Simulation summary

1. P at the Σ5 (001) twist grain boundary in bcc Mo, substituting for Mo, 1.01 solute atoms per nm²: LAK + Landauer transport (remark: the same calculation in r2SCAN missed its lab check on pure metals' clean boundaries; may not be converged) segregation-induced change in GB specific resistance 0.020 fΩ m², area-specific resistance 1.21 fΩ m², mean electron reflection probability 59.1 %, area-normalised Landauer conductance, G/A 0.4894 ×10¹⁵ S/m²
2. fcc Cu Σ9 (221)[1-10] symmetrical tilt grain boundary containing Si, replacing Cu, 2.61 solute atoms per nm²: r2SCAN + Landauer transport (remark: this method missed its lab check on pure metals' clean boundaries; may not be converged) segregation-induced change in GB specific resistance 0.042 fΩ m², area-specific resistance 0.292 fΩ m², mean electron reflection probability 24.9 %, area-normalised Landauer conductance, G/A 0.8550 ×10¹⁵ S/m²
3. Al at the symmetric (11-21)[1-100] tilt GB in Ru (hcp), replacing Ru, 2.39 solute atoms per nm²: PBEsol + Landauer transport (remark: the same calculation in r2SCAN missed its lab check on pure metals' clean boundaries; may not be converged) segregation-induced change in GB specific resistance 0.139 fΩ m², area-specific resistance 0.536 fΩ m², mean electron reflection probability 45.6 %, area-normalised Landauer conductance, G/A 0.8495 ×10¹⁵ S/m²
4. RuAl bicrystal (CsCl structure type) with Ru atoms replaced by Al at its Σ9 (221)[1-10] symmetric tilt boundary, boundary loaded with 1.25 solute atoms per nm²: LAK + Landauer transport (remark: the same calculation in r2SCAN missed its lab check on pure metals' clean boundaries; may not be converged) segregation-induced change in GB specific resistance 0.276 fΩ m², area-specific resistance 1.18 fΩ m², mean electron reflection probability 61.8 %, area-normalised Landauer conductance, G/A 0.5253 ×10¹⁵ S/m²
5. Ru_Ni substitution at the Σ3 (112)[1-10] STGB in CsCl-type NiAl, boundary loaded with 1.24 solute atoms per nm²: r2SCAN + Landauer transport (remark: this method missed its lab check on pure metals' clean boundaries; may not be converged) segregation-induced change in GB specific resistance 0.1 fΩ m², area-specific resistance 0.391 fΩ m², mean electron reflection probability 29.0 %, area-normalised Landauer conductance, G/A 0.7430 ×10¹⁵ S/m²
6. Mn segregated at the fcc Rh Σ5 (310)[001] symmetric tilt GB, replacing Rh, 4.38 solute atoms per nm²: PBEsol + Landauer transport (remark: the same calculation in r2SCAN missed its lab check on pure metals' clean boundaries; the solute changed the boundary's structure; what a magnetic solute adds depends strongly on the functional; may not be converged) segregation-induced change in GB specific resistance 0.022 fΩ m², area-specific resistance 0.565 fΩ m², mean electron reflection probability 57.0 %, area-normalised Landauer conductance, G/A 1.010 ×10¹⁵ S/m²